When Al1 Ca2 Cu1 Si2 (Pmmn, orthorhombic) is calculated with DFT-PBE, the formation energy per atom is -0.44 eV atom⁻¹.

When Fe3 Ni4 V1 (I4/mmm, tetragonal) is calculated with r2SCAN+rVV10, the formation energy per atom is -0.12 eV atom⁻¹.

We ran DFT-r2SCAN on Cu1 O4 S1 (C2/c, monoclinic) and found that its formation energy per atom is -1.21 eV atom⁻¹. Experimentally, Cu1 O4 S1 (orthorhombic, Pnma) has a formation enthalpy of -771.4 kJ/mol.

We ran r2SCANh on Ca1 H5 Y1 (P4/mmm, tetragonal) and found that its formation energy per atom is -0.66 eV atom⁻¹.

We ran DFT-r2SCAN on Co9 Ga8 Sm2 (R-3m, rhombohedral) and found that its formation energy per atom is -0.32 eV atom⁻¹.

When MgBeH4 (Cmcm) is calculated with DFT-HSE06, the formation energy per atom is -0.14 eV atom⁻¹.

We ran DFT-PBE on Al4 Pt2 Sc1 (P4/mmm, tetragonal) and found that its formation energy per atom is -0.92 eV atom⁻¹.

When Ho1 In1 Rh1 (P-62m, hexagonal) is calculated with DFT-r2SCAN, the formation energy per atom is -0.85 eV atom⁻¹.

When NaZn4As3 (R-3m) is calculated with DFT-PBE, the formation energy per atom is -0.26 eV atom⁻¹.

When I3 In1 V1 (R-3, rhombohedral) is calculated with r2SCAN+rVV10, the formation energy per atom is -0.63 eV atom⁻¹.

When CuFeCl4 (P-42c) is calculated with r2SCAN+rVV10, the formation energy per atom is -1.02 eV atom⁻¹.

When I6 Mn1 Mo1 (R3, rhombohedral) is calculated with r2SCAN+U+rVV10, the formation energy per atom is -0.51 eV atom⁻¹.